| compound | space group | system | method | remark | result |
|---|---|---|---|---|---|
| Ba3Lu2O6 | No. 139 | (001) facet, O termination above Ba, from the bulk band edges | hybrid DFT (HSE06) | - | electron affinity (EA) 1.30 eV |
| Ca3MgTe4 | No. 123 | (001) facet, CaTe termination above CaTe and MgTe, from the bulk band edges | hybrid DFT (HSE06) | - | electron affinity (EA) 2.77 eV |
| YSi3N5 | P212121 | Al on Si's site, site 4a at 0.04 0.96 0.04 | r2SCAN with HSE06 band edges | further charges may be stable | zero-phonon line for electron capture in charge state 0 4.16 eV; reorganisation energy λ for electron capture by a centre of charge 0 0.82 eV; mean phonon energy ħω for electron capture at q = 0 67 meV; lower bound on the HR factor for electron capture at charge 0 12.3; configuration-coordinate crossing-point barrier for electron capture by the 0 charge state 3.43 eV; peak emission energy E_em for electron capture at charge 0 (if radiative) 3.35 eV |
| Na2AuSb | Cmcm | Te on Sb's site | hybrid DFT (HSE06) | further charges may be stable | donor level (0/+1) above E_v 0.67 eV; donor level (0/+1) below E_c 0.00 eV |
| MoxMn1−xTe2 (x = 0.85) | No. 194 | disordered solid solution | r2SCAN+rVV10 | - | volume per atom 25.9 Å^3/atom |
| Ag3TaTe2Se2 | No. 35 | (100) facet, Te termination above half a plane of Ag and AgTaSe2 | r2SCAN+rVV10 | - | surface relaxation Δz of the outer Te atoms (relative to the slab center, outward positive) -0.26 Å |
| WO3 | No. 221 | (100) facet, half a plane of O termination above WO2, from the bulk band edges | hybrid DFT (HSE06) | - | ionisation energy 8.04 eV |
| CdZn2S3 | Cc | interstitial Zn, in the growth that favours it most | r2SCAN with HSE06 band edges | - | E_f(q = +2, E_F = E_VBM) -1.26 eV; E_f(q = 0, E_F = E_VBM) 3.67 eV |
| B6P | No. 166 | O_P, at the chemical potential limit most favorable to the defect | r2SCAN with HSE06 band edges | - | defect formation energy at mid-gap 3.04 eV |
| Y3ScO6 | No. 206 | Va_Sc, at the chemical potential limit most favorable to the defect | r2SCAN with HSE06 band edges | - | defect formation energy at mid-gap 2.26 eV |
| YV2Al20 | No. 227 | Va_Al⁰, Al-rich growth conditions, 16c site at fractional coordinates (0, 0, 0) | DFT (r2SCAN) | - | defect formation energy without geometry optimisation 0.53 eV; total moment difference (final − initial) 0.0 μ_B |
| Tl3SbS3 | No. 160 | Va_Sb | r2SCAN+rVV10 with HSE06 band edges | further charges may be stable | number of unpaired spins in charge state +2 1; number of unpaired spins in charge state +1 0.00; number of unpaired spins in charge state -1 0.00; number of unpaired spins in charge state -3 0.00 |
| Ca2Fe2Ge2C | No. 12 | (100) facet, half a plane of C termination above Ca | DFT (r2SCAN) | - | surface relaxation Δz of the outer C atoms (relative to the slab center, outward positive) -0.44 Å |
| Mg3As2 | No. 206 | O_As, 24d site (0.27, 0, 0.25) | r2SCAN with HSE06 band edges | - | emission FWHM at room temperature for hole capture in charge state 0 0.44 eV |
| Zn3(BO3)2 | No. 2 | (001) facet, O termination above ZnB, from the bulk band edges | hybrid DFT (HSE06) | - | electron affinity (EA) 3.32 eV |
| GeS2 | No. 122 | (001) facet, half a plane of Ge termination above 2 S | DFT (r2SCAN) | - | surface relaxation Δz of the outer Ge atoms (relative to the slab center, outward positive) -0.84 Å |